Simulation summary

1. gas-phase reaction SnMe(OH)3 → SnMe(OH)2 + OH: a collision-limit estimate on PBE0-D3(BJ) (remark: not checked against measurements) log10(k∞,max/s⁻¹) at 200 °C -22.5, log10(k∞,max/s⁻¹) at 300 °C -15.4, log10(k∞,max/s⁻¹) at 400 °C -10.4